Computed values

harmonic transition-state theory on rev-vdW-DF2 run on H atom transfer from adsorbed Ni(CH2CHCH2) to the Al-terminated NiAl(100) surface, leaving Ni(CH2CHCH)* (remark: this method missed its lab check on barriers) finished: lg(k_fwd/s⁻¹) at 200 °C = 5.7, lg(k_fwd/s⁻¹) at 300 °C = 7.0, lg(k_fwd/s⁻¹) at 400 °C = 7.9, base-10 logarithm of the per-site reverse rate constant in s⁻¹ at 300 °C and unit coverages = 5.6
HSE06 (partly with r2SCAN force constants) + T-matrix and Boltzmann transport run on ZnSe, Si incorporated on the Zn sublattice (Si(Zn)), charge +2, no free-carrier scattering, 1e20 defects/cm³ (remark: the same calculation in r2SCAN missed its lab check on dopants that give free carriers; the defect's scattering is probably a little low) finished: relative decrease in lattice thermal conductivity κL at 300 K = 28 %, 300 K thermal resistivity rise due to defects = 22 m K/kW
r2SCAN run on B substituting for Si at the metastable form of the coincidence interface of Si-terminated NiSi2(111) with N-terminated TiN(111), most stable site, one solute atom per 0.88 nm², matched at 7:12 surface cells, rotated by 10.9°, TiN strained by -2.8% and -2.8% (remark: an idealized interface, with no sites tried inside the TiN; the clean interface may be only metastable) finished: shortest B-N distance from the solute = 1.49 Å, shortest B-Ni distance from the solute = 1.97 Å, Bader charge of the B solute = 1.43 e, Voronoi volume VV of solute B = 9.2 Å^3
r2SCAN run on Al substituting for Si at the coincidence interface of C54 TiSi2(001) with N-terminated wurtzite AlN(000-1), substituting for Si 2.9 Å from the interface plane, one solute atom per 0.79 nm², matched at 4:9 surface cells, rotated by 0.1°, AlN strained by 2.5% and 1.9%, with a the shortest axis and c the longest (remark: not checked against measurements; an idealized interface, with no sites tried inside the AlN) finished: E_seg vs. substitutional solute in bulk TiSi2 (E_seg < 0: segregation favored) = -0.88 eV